{"formula": "EuOBr (europium oxybromide)", "sg": "P4/nmm", "xc": "DFT-PBE", "maximum local moment m_max [Bohr magnetons]": 6.04, "magnetic polarization J [T]": 0.98, "modulus of the electron spin polarization P(E_F) [%]": 100, "energy advantage of parallel spin alignment over the best alternative arrangement [meV per magnetic atom]": 1}
{"formula": "F11K4Mn3", "sg": "P4mm", "xc": "r²SCAN+U", "maximum local moment m_max [Bohr magnetons]": 4.21, "magnetic polarization J [T]": 0.16, "energy advantage of parallel spin alignment over the best alternative arrangement [meV per magnetic atom]": -28}
{"formula": "CoNiO3", "sg": "R3", "xc": "hybrid DFT (HSE06)", "calculated energy gap [eV]": 2.18}
{"formula": "BaCl6Ru", "sg": "R-3m", "xc": "r²SCAN+rVV10", "enthalpy of formation [eV atom⁻¹]": -1.61}